DFT-HSE06 predicts that InGaAl8As4Sb6 (Pm) (remark: doubtful: it includes the strain energy of another functional's geometry) has a ΔH_mix relative to InAl4As2Sb3 (R3m) and GaAl4As2Sb3 (R3m) of -0.085 meV/atom.